Simulation summary

1. Y5Zr (Cm): DFT (r2SCAN) nearest neighbours (Y–Zr) 3.36 Å, nearest neighbours (Y–Y) 3.38 Å
2. Fr2EuBr4 (I4/mmm): r2SCAN+rVV10 nearest neighbours (Eu–Br) 2.91 Å, nearest neighbours (Fr–Br) 3.60 Å
3. Na5BaTaP4 (Cc): r2SCAN+rVV10 nearest neighbours (Ta–P) 2.38 Å, nearest neighbours (Na–P) 2.83 Å, nearest neighbours (Ba–P) 3.09 Å
4. BaAu2Br8 (I422): r2SCAN+rVV10 nearest neighbours (Au–Br) 2.45 Å, nearest neighbours (Ba–Br) 3.30 Å
5. Sc2MgSnC (P4/mmm): DFT (r2SCAN) nearest neighbours (Mg–C) 2.19 Å, nearest neighbours (Sc–C) 2.27 Å, nearest neighbours (Sc–Sn) 3.15 Å
6. GaHI4 (P-1): r2SCAN+rVV10 nearest neighbours (H–I) 1.84 Å, nearest neighbours (Ga–I) 2.50 Å
7. CeNiZn2 (Cmcm): DFT (r2SCAN) nearest neighbours (Ce–Ni) 2.45 Å, nearest neighbours (Ni–Zn) 2.55 Å
8. Sr5Pd2Sn (I4/mcm): DFT (r2SCAN) nearest neighbours (Pd–Pd) 2.80 Å, nearest neighbours (Sr–Pd) 3.23 Å, nearest neighbours (Sr–Sn) 3.55 Å
9. Sr2AcPaAs4 (P2/m): r2SCAN+rVV10 nearest neighbours (Pa–As) 2.85 Å, nearest neighbours (Sr–As) 3.10 Å, nearest neighbours (Ac–As) 3.11 Å
10. Tl2FeCl3F (Immm): r2SCAN+U+rVV10 nearest neighbours (Fe–F) 1.99 Å, nearest neighbours (Fe–Cl) 2.52 Å, nearest neighbours (Tl–Cl) 3.17 Å
11. Ce4UO8S2 (R-3m): r2SCAN+rVV10 nearest neighbours (U–O) 2.12 Å, nearest neighbours (Ce–O) 2.34 Å, nearest neighbours (Ce–S) 2.71 Å
12. C12H12Cl3FN4O3S (P1): r2SCAN+rVV10 nearest neighbours (H–N) 1.01 Å, nearest neighbours (C–H) 1.08 Å, nearest neighbours (C–N) 1.32 Å, nearest neighbours (C–C) 1.37 Å, nearest neighbours (C–F) 1.38 Å, nearest neighbours (O–S) 1.46 Å
13. C4H10I3NZr (P-1): r2SCAN+rVV10 nearest neighbours (H–C) 1.09 Å, nearest neighbours (N–C) 1.46 Å, nearest neighbours (N–Zr) 1.97 Å, nearest neighbours (Zr–I) 2.80 Å
14. C41H35FeNP2 (P1): r2SCAN+rVV10 nearest neighbours (H–C) 1.08 Å, nearest neighbours (N–C) 1.16 Å, nearest neighbours (C–C) 1.32 Å, nearest neighbours (C–P) 1.82 Å, nearest neighbours (Fe–C) 1.87 Å
15. LiBaCeBr6 (P-31c): r2SCAN+U nearest neighbours (Li–Br) 2.78 Å, nearest neighbours (Ce–Br) 2.92 Å, nearest neighbours (Ba–Br) 3.24 Å
16. V12MoSn3 (Pmmm): DFT (r2SCAN) nearest neighbours (V–V) 2.31 Å, nearest neighbours (V–Mo) 2.64 Å, nearest neighbours (V–Sn) 2.74 Å
17. Ba2La2NiW2O12 (R-3m): r2SCAN+U nearest neighbours (W–O) 1.85 Å, nearest neighbours (Ni–O) 2.04 Å, nearest neighbours (La–O) 2.62 Å, nearest neighbours (Ba–O) 2.80 Å
18. Ba2ZrMoO6 (I4/mmm): r2SCAN+U nearest neighbours (Mo–O) 2.02 Å, nearest neighbours (Zr–O) 2.09 Å, nearest neighbours (Ba–O) 2.91 Å
19. BaAg7Al5 (Imm2): DFT (r2SCAN) nearest neighbours (Al–Al) 2.68 Å, nearest neighbours (Ag–Al) 2.72 Å, nearest neighbours (Ba–Ag) 3.23 Å
20. Sc3Ni2Si3 (Cmcm): DFT (r2SCAN) nearest neighbours (Ni–Si) 2.29 Å, nearest neighbours (Sc–Si) 2.77 Å
21. Cs3TlTe2O8 (P-3m1): DFT (r2SCAN) nearest neighbours (Te–O) 1.81 Å, nearest neighbours (Tl–O) 2.76 Å, nearest neighbours (Cs–O) 2.84 Å
22. LaAc(AsO4)2 (I-4m2): DFT (r2SCAN) nearest neighbours (As–O) 1.69 Å, nearest neighbours (La–O) 2.49 Å, nearest neighbours (Ac–O) 2.52 Å
23. beta-Ni3Sb (Fm-3m): DFT (r2SCAN) nearest neighbours (Ni–Ni) 2.54 Å, nearest neighbours (Ni–Sb) 2.54 Å
24. Ca2Au2Sn3 (C2/m): DFT (r2SCAN) nearest neighbours (Au–Sn) 2.79 Å, nearest neighbours (Ca–Au) 3.13 Å